Calculated properties

zinc-blende CdTe (F-43m), Ni on Cd's site
functional: r²SCAN+rVV10
Bader charge of the Ni atom (defect charge 0): 0.46 e
Bader charge of the Ni atom (defect charge -1): 0.26 e